Relaxed structures from a DFT study of interstitial C near the interface of Al2O3 on 4H-SiC(0001)

They can include metastable forms and reference structures, such as a clean host or a free molecule. Learned potentials proposed many of the starting structures, and made any amorphous part.

A periodic cell (Al100C151H8O162Si150, charge +1, net moment 1 μB), relaxed in HSE06:
571
Lattice="10.6706 11.0892 0 -11.5242 11.0892 0 0.2194 0.2714 24.2736" pbc="T T T"
C -3.36 11.881 0.135
C 7.742 11.877 0.126
C -0.781 3.071 0.219
C -3.792 3.735 0.219
C -4.623 6.647 0.232
C 0.428 8.201 0.207
C -5.525 9.62 0.193
C 5.579 9.62 0.187
C -1.212 14.16 0.225
C -4.221 14.832 0.229
C -7.251 15.52 0.183
C 3.846 15.517 0.185
C -5.047 17.74 0.235
C -0.003 19.287 0.216
C 0.043 0.08 0.29
C -7.683 7.501 0.271
C 3.42 7.507 0.274
C -2.43 8.905 0.253
C -8.527 10.47 0.281
C 2.581 10.469 0.28
C -0.379 11.168 0.295
C -6.362 12.598 0.324
C 4.738 12.595 0.322
C -2.855 19.993 0.256
C 2.204 2.328 0.37
C 1.281 5.227 0.362
C -1.647 5.969 0.425
C 1.78 13.414 0.375
C 0.85 16.311 0.367
C -2.076 17.058 0.436
Si -2.499 2.51 0.794
Si -6.37 6.18 0.768
Si 4.731 6.183 0.771
Si -4.215 8.393 0.795
Si 6.886 8.393 0.8
Si -5.051 11.347 0.814
Si 6.05 11.345 0.81
Si -2.93 13.602 0.802
Si 5.172 14.347 0.847
Si 0.45 1.828 0.88
Si -3.375 5.438 0.903
Si 1.695 7.006 0.863
Si -7.191 9.198 0.902
Si 3.913 9.199 0.906
Si -10.238 9.889 0.892
Si 0.866 9.889 0.889
Si -2.109 10.673 0.858
Si 8.99 10.67 0.862
Si 0.022 12.918 0.884
Si -5.927 14.35 0.851
Si -3.804 16.531 0.916
Si 1.263 18.09 0.868
Si 2.627 4.045 0.999
Si -0.4 4.73 1.048
Si -1.193 7.691 0.984
Si 3.054 12.15 0.992
Si -8.045 12.152 0.988
Si 2.197 15.132 1.005
Si -1.623 18.779 0.996
Si -0.831 15.817 1.058
C -2.505 2.507 2.724
C -6.374 6.213 2.702
C 4.73 6.214 2.708
C -4.202 8.428 2.709
C 6.898 8.428 2.72
C -5.066 11.375 2.729
C 6.034 11.374 2.73
C -2.933 13.6 2.732
C 0.483 1.788 2.774
C 2.612 4.012 2.844
C -3.374 5.457 2.785
C 1.745 6.955 2.769
C -1.224 7.695 2.836
C -7.221 9.192 2.774
C 3.884 9.192 2.78
C -10.196 9.912 2.781
C 0.909 9.912 2.777
C -2.084 10.657 2.753
C 9.012 10.655 2.761
C -8.061 12.135 2.831
C 3.037 12.134 2.834
C 0.055 12.879 2.779
C -5.929 14.347 2.756
C 5.167 14.343 2.751
C 2.18 15.1 2.85
C -3.8 16.55 2.8
C 1.31 18.042 2.774
C -1.654 18.783 2.85
C -0.385 4.726 2.878
C -0.817 15.816 2.889
Si -1.235 1.289 3.392
Si 0.908 3.493 3.447
Si -2.108 4.22 3.42
Si -5.091 4.983 3.377
Si 3.042 5.745 3.409
Si 0.055 6.466 3.447
Si -2.948 7.193 3.392
Si -5.923 7.936 3.35
Si 5.179 7.935 3.36
Si -8.923 8.676 3.408
Si 2.181 8.678 3.407
Si -0.806 9.432 3.407
Si 7.307 10.149 3.381
Si -3.79 10.151 3.373
Si -6.762 10.897 3.412
Si 4.337 10.897 3.415
Si -9.776 11.633 3.418
Si 1.32 11.633 3.419
Si -1.665 12.38 3.395
Si -4.64 13.105 3.369
Si 6.459 13.104 3.364
Si -7.616 13.864 3.434
Si 3.476 13.865 3.434
Si -2.537 15.31 3.439
Si -5.514 16.073 3.392
Si 2.607 16.835 3.411
Si -3.374 18.281 3.414
Si -1.235 20.517 3.422
Si 0.473 14.585 3.462
Si -0.378 17.553 3.463
C 0.918 3.486 5.319
C -2.093 4.229 5.305
C 3.045 5.723 5.3
C 0.054 6.457 5.32
C -2.95 7.197 5.276
C -5.931 7.934 5.257
C 5.172 7.934 5.272
C 2.185 8.671 5.3
C -0.805 9.43 5.288
C -3.794 10.15 5.269
C 7.303 10.149 5.283
C -6.775 10.89 5.298
C 4.322 10.892 5.303
C -9.769 11.628 5.309
C 1.325 11.628 5.308
C -1.662 12.375 5.295
C 9.44 12.376 5.295
C -4.646 13.105 5.277
C 6.452 13.105 5.277
C -7.621 13.849 5.316
C 3.467 13.85 5.318
C 0.476 14.581 5.337
C -2.525 15.318 5.325
C -5.509 16.071 5.291
C 5.58 16.07 5.273
C 2.604 16.815 5.302
C -0.38 17.546 5.338
C -3.374 18.286 5.307
C 1.751 19.759 5.3
C -1.234 20.514 5.31
Si 0.479 1.767 5.932
Si 2.625 3.993 5.926
Si -0.368 4.718 5.905
Si -3.381 5.473 5.886
Si 4.749 6.214 5.923
Si 1.765 6.944 5.924
Si -1.242 7.706 5.891
Si -4.228 8.431 5.899
Si 6.871 8.428 5.922
Si -7.208 9.163 5.912
Si 3.894 9.163 5.919
Si 0.901 9.899 5.922
Si -2.095 10.648 5.916
Si 9.005 10.651 5.919
Si -5.067 11.38 5.912
Si 6.028 11.38 5.913
Si -8.056 12.12 5.923
Si 3.034 12.12 5.924
Si 0.043 12.855 5.937
Si -2.951 13.594 5.934
Si 8.153 13.598 5.918
Si -5.912 14.344 5.921
Si 5.178 14.345 5.908
Si 2.183 15.085 5.934
Si -0.813 15.815 5.947
Si -3.802 16.56 5.929
Si 4.31 17.306 5.904
Si 1.327 18.038 5.941
Si -1.666 18.786 5.931
Si 0.476 20.99 5.929
C 0.485 1.764 7.825
C 2.63 3.983 7.815
C -0.358 4.708 7.781
C -3.371 5.478 7.766
C 4.75 6.212 7.817
C 1.767 6.927 7.805
C -1.248 7.705 7.752
C -4.236 8.431 7.775
C 6.866 8.43 7.814
C -7.219 9.163 7.804
C 3.887 9.163 7.817
C 0.9 9.878 7.81
C -2.097 10.639 7.795
C 9.001 10.654 7.808
C -5.077 11.375 7.798
C 6.018 11.378 7.804
C -8.055 12.118 7.807
C 3.031 12.116 7.811
C 0.048 12.847 7.822
C -2.956 13.591 7.825
C 8.152 13.601 7.818
C -5.907 14.346 7.811
C 5.181 14.347 7.8
C 2.182 15.076 7.82
C -0.811 15.811 7.83
C -3.792 16.565 7.813
C 4.307 17.3 7.791
C 1.325 18.026 7.824
C -1.666 18.788 7.809
C 0.478 20.981 7.813
Si -1.64 5.981 8.305
Si -0.802 2.993 8.422
Si 1.35 5.204 8.425
Si -4.656 6.721 8.393
Si 3.465 7.436 8.445
Si 0.451 8.133 8.4
Si 8.572 8.925 8.441
Si -5.512 9.653 8.442
Si -8.491 10.4 8.447
Si 2.597 10.39 8.441
Si -0.394 11.108 8.421
Si 7.71 11.874 8.44
Si -6.342 12.617 8.427
Si 4.742 12.617 8.418
Si -9.319 13.349 8.442
Si 1.755 13.349 8.444
Si -1.247 14.075 8.44
Si 6.883 14.862 8.416
Si -7.185 15.57 8.441
Si 3.892 15.576 8.423
Si -2.089 17.066 8.446
Si 3.028 18.53 8.441
Si 0.043 19.254 8.45
Si -0.802 22.206 8.429
Si -2.537 8.916 8.472
Si 5.59 9.655 8.463
Si -3.382 11.855 8.455
Si -4.208 14.853 8.468
Si 0.897 16.301 8.457
Si -5.065 17.79 8.46
C -1.534 6.013 10.137
C -3.758 3.835 10.345
C -4.661 6.73 10.274
C 0.388 7.999 10.286
C 8.564 8.942 10.322
C -2.632 8.976 10.295
C -5.566 9.655 10.334
C -0.4 11.081 10.302
C 7.687 11.891 10.347
C -6.347 12.635 10.3
C 4.737 12.636 10.293
C -1.257 14.06 10.321
C -7.182 15.564 10.34
C 3.893 15.571 10.318
C -2.071 17.085 10.315
C -5.06 17.792 10.348
C 3.017 18.52 10.34
C 0.052 19.238 10.345
C -0.803 22.193 10.31
C -0.804 2.977 10.354
C 1.361 5.167 10.357
C 3.457 7.429 10.351
C 5.571 9.659 10.381
C -8.507 10.416 10.355
C 2.556 10.373 10.352
C -3.411 11.867 10.361
C -9.312 13.352 10.353
C 1.757 13.352 10.359
C -4.198 14.884 10.39
C 0.898 16.281 10.364
Si -0.373 4.717 10.804
Si -3.294 5.63 10.799
C -0.85 7.254 10.804
Si 0.505 1.724 10.897
Si 4.768 6.207 10.944
Si 1.761 6.892 10.947
Si -4.249 8.455 10.937
Si -7.247 9.155 10.947
Si 0.814 9.781 10.867
Si -2.126 10.593 10.901
Si 8.995 10.66 10.907
Si 0.031 12.817 10.89
Si -2.972 13.58 10.914
Si 8.13 13.615 10.887
Si -5.891 14.339 10.943
Si 5.188 14.366 10.899
Si 2.191 15.079 10.944
Si -0.84 15.804 10.938
Si 4.328 17.304 10.912
Si 0.471 20.954 10.949
Si 2.658 3.972 10.952
Si 6.868 8.421 11.004
Si 3.856 9.154 10.953
Si -5.132 11.362 10.971
Si 5.969 11.393 10.979
Si -8.024 12.137 10.96
Si 3.034 12.131 10.953
Si -3.736 16.63 11.043
Si 1.322 17.993 10.97
Si -1.671 18.806 10.959
H 0.547 1.672 12.368
O -2.927 6.055 12.43
H 4.717 6.187 12.438
Si -1.362 6.675 12.397
H 0.048 12.758 12.367
H 4.343 17.273 12.403
O -0.709 5.027 12.49
O 0.806 9.564 12.523
O 9.084 10.762 12.538
O -0.943 15.766 12.52
O 2.781 4.008 12.636
O 1.8 6.877 12.624
O 6.91 8.3 12.602
O -4.37 8.36 12.554
O -7.395 9.231 12.604
O 3.713 9.261 12.616
O -1.965 10.659 12.567
O -5.364 11.365 12.597
O 5.764 11.48 12.619
O -7.884 12.233 12.639
O 3.206 12.241 12.628
O -3.065 13.503 12.579
O 8.035 13.639 12.557
O -5.906 14.262 12.614
O 5.19 14.298 12.572
O 2.362 15.11 12.627
O 1.427 17.949 12.636
O -1.773 18.992 12.611
O 0.443 20.753 12.595
O -3.516 16.814 12.669
O -1.534 7.891 13.485
Al -6.859 10.8 13.469
Al 4.246 10.862 13.483
Al -0.714 9.593 13.588
Al -7.497 13.959 13.59
Al 3.589 14.017 13.553
Al -3.399 18.537 13.554
Al -1.744 3.972 13.718
Al 2.089 8.526 13.664
Al -1.958 12.194 13.723
Al 6.455 13.448 13.715
Al -2.142 15.234 13.682
Al 1.61 19.587 13.671
Al -1.302 20.501 13.696
Al 9.193 12.096 13.759
Al -4.608 13.464 13.83
Al 2.6 5.428 13.938
Al -3.367 7.914 13.851
Al 2.132 16.538 13.931
O -0.671 2.617 14.045
O -1.173 13.745 14.139
O 10.528 11.117 14.405
O -0.583 11.186 14.407
O -3.384 3.855 14.513
O -8.372 10.166 14.599
O 2.749 10.201 14.595
O -3.55 12.119 14.598
O 7.574 12.172 14.59
O 4.728 13.065 14.619
O -3.756 14.89 14.6
O -2.8 20.025 14.608
O 3.944 4.404 14.736
O 2.89 7.118 14.709
O -6.345 13.041 14.664
O 3.531 15.509 14.722
O 2.481 18.196 14.733
O 0.546 8.946 14.806
O -9.461 12.811 14.844
O 0.074 19.841 14.789
O 1.249 4.596 14.922
O -3.208 9.349 14.879
Al -9.958 11.094 14.886
O 1.632 12.812 14.91
O -1.333 5.204 14.996
Al 1.119 11.102 14.978
O 0.858 15.67 14.971
Al 0.761 2.835 15.061
O -5.927 10.395 15.085
O 5.174 10.506 15.136
Al 0.29 13.923 15.075
O -1.733 16.353 15.063
O -3.878 17.941 15.236
O -3.481 6.904 15.313
Al -4.196 10.745 15.457
Al -3.154 5.188 15.724
Al -3.57 16.259 15.74
Al 6.717 11.217 15.767
Al 0.127 5.522 15.979
Al -0.267 16.609 15.998
Al -7.247 9.647 16.076
Al 3.846 9.654 16.08
Al 4.345 12.5 16.241
Al -3.353 19.497 16.213
Al -6.62 12.495 16.318
Al -7.057 15.506 16.425
Al 4.043 15.522 16.41
Al 2.826 7.208 16.474
Al -3.092 8.484 16.467
Al 2.439 18.284 16.494
O -0.137 2.425 16.598
O 0.932 6.96 16.555
Al 0.368 8.697 16.639
O -10.481 10.729 16.619
O -0.564 13.519 16.641
Al -0.027 19.725 16.623
O 0.58 10.77 16.689
O 5.856 15.507 16.733
O 0.587 17.998 16.653
O 4.526 8.043 16.824
O 2.311 8.934 16.848
O -5.268 15.546 16.777
O -6.549 8.035 16.872
O -8.764 8.922 16.851
O 7.387 10.048 16.883
O 6.012 12.517 16.868
O -7.568 11.153 17.023
O 3.494 11.163 17.021
O -5.063 12.588 17.019
O -1.428 8.569 17.114
O -3.846 10.075 17.079
O -7.468 13.898 17.124
O 3.688 13.904 17.144
O -1.804 19.565 17.148
O 3.24 5.577 17.245
O -2.153 5.142 17.281
O -2.614 16.188 17.321
O 2.859 16.65 17.269
Al 0.255 0.994 17.576
O 0.382 4.735 17.616
Al -0.173 12.154 17.694
Al -4.635 14.108 17.742
Al 6.436 14.069 17.707
O -0.057 15.822 17.661
O -4.228 18.57 17.708
Al -1.025 3.604 17.752
O -3.844 7.453 17.811
Al -9.138 10.495 17.841
Al -1.459 14.694 17.77
Al 1.943 10.504 17.87
O 8.126 13.786 18.095
Al 5.633 7.808 18.204
O -2.955 13.813 18.236
Al -5.512 7.824 18.305
Al 1.911 5.179 18.427
Al -2.461 6.487 18.393
O -9.652 12.237 18.368
O 1.488 12.245 18.414
Al 1.48 16.297 18.424
Al -2.886 17.594 18.364
O 9.663 11.262 18.52
O 0.567 9.083 18.618
O -1.41 11.232 18.608
Al -8.21 13.239 18.572
Al 2.915 13.259 18.597
O 0.156 20.161 18.608
Al 7.142 10.34 18.671
Al -4.065 10.403 18.788
O 5.557 9.516 18.879
Al -1.224 9.186 18.996
O -5.597 9.5 19.008
Al -1.618 20.169 18.977
O -0.417 2.622 19.197
O 2.4 3.583 19.213
O -0.77 13.625 19.177
O 2.002 14.69 19.223
O 2.706 10.013 19.348
O -1.309 7.304 19.419
O -8.441 10.044 19.37
Al -2.362 12.573 19.449
Al 8.74 12.576 19.39
O -5.374 14.603 19.392
O 5.736 14.581 19.36
O -1.704 18.348 19.426
O 5.357 6.5 19.524
O 6.971 11.937 19.523
O -6.932 12.303 19.513
O 4.213 12.294 19.481
O -5.755 6.477 19.572
O 8.199 9.329 19.604
O -2.938 9.373 19.643
O 1.694 6.45 19.677
Al -6.839 10.502 19.734
Al 4.318 10.482 19.683
O -4.163 11.97 19.66
O 1.277 17.548 19.699
O -2.955 5.503 19.77
Al 1.772 8.444 19.838
O -3.399 16.636 19.769
Al 1.346 19.537 19.844
Al -4.625 5.144 19.975
Al -5.056 16.248 19.967
Al 1.04 2.845 20.119
Al 0.648 13.936 20.127
Al -5.583 13.169 20.463
Al 5.509 13.166 20.463
O 3.369 8.145 20.615
O -7.716 8.17 20.608
Al -1.662 6.326 20.93
Al -2.103 17.399 20.93
O -0.898 9.733 20.966
O -1.319 20.811 20.951
Al -6.7 6.924 21.12
Al 4.421 6.916 21.078
O -9.998 12.468 21.057
O 1.113 12.467 21.072
O 0.678 4.189 21.185
O -1.891 12.303 21.235
O 9.203 12.28 21.191
O 0.238 15.272 21.184
Al 1.505 5.824 21.427
Al -2.589 9.213 21.426
Al 8.519 9.208 21.407
O 4.51 10.34 21.445
Al 1.064 16.909 21.436
O 1.365 9.118 21.52
O -6.615 10.357 21.49
Al -0.364 11.379 21.509
Al 10.732 11.367 21.496
O 0.929 20.178 21.535
O 3.42 5.487 21.61
O -7.097 13.662 21.628
O 4.002 13.658 21.611
O 2.981 16.574 21.629
O -0.07 6.868 21.723
O -2.828 7.418 21.707
O -0.511 17.939 21.742
O -3.25 18.513 21.71
O -4.642 5.161 21.8
O 6.792 13.447 21.788
O -4.322 13.467 21.827
O -5.079 16.271 21.8
O -5.375 7.902 21.884
O 5.726 7.902 21.867
O -1.844 4.717 22.02
O -3.833 10.387 21.994
O 7.271 10.384 21.961
O -2.284 15.803 22.02
Al -8.09 9.342 22.07
Al 3.025 9.337 22.051
Al -8.523 12.544 22.138
Al 2.581 12.532 22.148
Al 7.848 12.049 22.381
Al -3.274 12.065 22.396
Al -3.428 3.974 22.529
Al -0.008 8.551 22.532
Al -5.349 9.622 22.507
Al 5.757 9.618 22.495
Al -3.874 15.076 22.539
Al -0.443 19.617 22.545
Al -4.213 6.803 22.581
Al -7.583 15.166 22.625
Al 3.511 15.162 22.631
Al -4.639 17.901 22.582
Al -0.255 4.216 22.735
Al -0.696 15.303 22.738
O -7.591 8.031 23.128
O 3.521 8.05 23.135
O -1.743 9.145 23.129
O -8.376 10.97 23.059
O 2.768 10.962 23.057
O -2.169 20.235 23.13
O 2.604 2.824 23.191
O 1.218 5.27 23.222
O -11.176 11.427 23.151
O -0.034 11.407 23.158
O 2.191 13.904 23.196
O 0.787 16.345 23.228
H -6.165 12.869 23.504
H 4.935 12.86 23.502
H -1.375 6.286 23.611
H -1.807 17.375 23.622
